crystal  space group  case  measured  theory  result
Tc  P-3m1  -  Tc (P63/mmc): cohesive energy = 6.85 eV per atom (0 K); Tc (hexagonal, P63/mmc): density = 11.5 g/cm³ (293.15 K)  r2SCAN+rVV10  ρ 11.49 g cm⁻³; energy relative to the most stable decomposition products 31 meV atom⁻¹; atomization energy per atom 6.59 eV per atom; density of states at the Fermi level 1.04 per eV per atom
BeNF₇  Cmc2₁  -  -  r2SCAN+rVV10  ρ 2.42 g cm⁻³; energy relative to the most stable decomposition products 16 meV atom⁻¹; atomization energy per atom 3.07 eV per atom
TiPN₃  Amm2  -  -  DFT (r2SCAN)  ρ 3.15 g cm⁻³; atomization energy per atom 5.46 eV per atom
Ti₂N₂IBr  Pmm2  -  -  r2SCAN+D4  ρ 4.64 g cm⁻³; energy relative to the most stable decomposition products 6 meV atom⁻¹
potassium palladium phosphide (K₂PdP₂)  Cmcm  -  density = 3.142 g/cm³ (K2PdAs2 type, X-ray)  DFT (r2SCAN)  ρ 3.10 g cm⁻³; energy relative to the most stable decomposition products -67 meV atom⁻¹; atomization energy per atom 3.15 eV per atom
actinium cobalt iron oxide (Ac₂CoFeO₆)  C2/m  -  -  r2SCAN+U  ρ 8.87 g cm⁻³
CsPN₂  Cmce  -  -  DFT (r2SCAN)  ρ 4.38 g cm⁻³; energy relative to the most stable decomposition products 27 meV atom⁻¹; atomization energy per atom 4.07 eV per atom
Cs₄(N₃)₃Br  Im3̄  -  -  DFT (PBEsol)  ρ 3.73 g cm⁻³
trigonal Li₂ZrF₆  -  -  -  DFT (r2SCAN)  ρ 3.69 g cm⁻³; energy relative to the most stable decomposition products -10 meV atom⁻¹; atomization energy per atom 5.26 eV per atom
BiTeI  P3m1  -  density = 6.91 g/cm³  r2SCAN+D4  ρ 6.57 g cm⁻³; energy relative to the most stable decomposition products -31 meV atom⁻¹
LiTi3N4  Cmmm  -  -  DFT (r2SCAN)  ρ 4.63 g cm⁻³; energy relative to the most stable decomposition products -13 meV atom⁻¹; atomization energy per atom 6.07 eV per atom; density of states at the Fermi level 0.18 per eV per atom
Na₂ZnSiSe₄  I4̄2m  -  -  r2SCAN+rVV10  ρ 4.26 g cm⁻³; energy relative to the most stable decomposition products 25 meV atom⁻¹; atomization energy per atom 3.38 eV per atom
ZnIBr  P222₁  -  -  r2SCAN+rVV10  ρ 4.63 g cm⁻³; energy relative to the most stable decomposition products 8 meV atom⁻¹; atomization energy per atom 2.37 eV per atom
cation-ordered rock-salt Li₃NbO₄  -  -  -  r2SCAN+rVV10  ρ 4.03 g cm⁻³; energy relative to the most stable decomposition products -39 meV atom⁻¹; atomization energy per atom 5.54 eV per atom
sodium tin iodide (Na₇Sn₂I₁₁)  C2/m  -  -  DFT (r2SCAN)  ρ 3.96 g cm⁻³; energy relative to the most stable decomposition products 20 meV atom⁻¹; atomization energy per atom 2.57 eV per atom
BaP₂TeO₈  C2  -  -  DFT (r2SCAN)  ρ 4.44 g cm⁻³; atomization energy per atom 5.12 eV per atom
lithium barium molybdenum oxide (Li₂Ba₂MoO₆)  C2/m  without spin polarization  -  DFT (r2SCAN)  ρ 5.51 g cm⁻³; atomization energy per atom 5.30 eV per atom
sodium zinc tin arsenide (Na₂Zn₃SnAs₄)  Cm  -  -  DFT (r2SCAN)  ρ 4.87 g cm⁻³; energy relative to the most stable decomposition products 19 meV atom⁻¹; atomization energy per atom 2.54 eV per atom; density of states at the Fermi level 0.01 per eV per atom
rhodium niobium selenide (RhNb₃Se₆)  P6₃22  -  -  DFT (r2SCAN)  ρ 7.13 g cm⁻³; energy relative to the most stable decomposition products 26 meV atom⁻¹; atomization energy per atom 4.91 eV per atom; density of states at the Fermi level 0.45 per eV per atom
La₂Ge₂Te  R3̄m  -  -  DFT (PBEsol)  ρ 6.76 g cm⁻³; density of states at the Fermi level 0.44 per eV per atom
titanium tin oxide (TiSnO₄)  C2/m  -  -  r2SCAN+rVV10  ρ 5.12 g cm⁻³; energy relative to the most stable decomposition products 78 meV atom⁻¹; atomization energy per atom 5.89 eV per atom
Na₂MgSiS₄  Pmn2₁  -  -  DFT (PBEsol)  ρ 2.00 g cm⁻³
RaGaGeH  P3m1  -  -  DFT (r2SCAN)  ρ 6.75 g cm⁻³; energy relative to the most stable decomposition products -10 meV atom⁻¹; atomization energy per atom 3.15 eV per atom
Cs-Au-Bi compound Cs₄AuBi₃  C2  without spin polarization  -  r2SCAN+rVV10  ρ 6.14 g cm⁻³; atomization energy per atom 2.33 eV per atom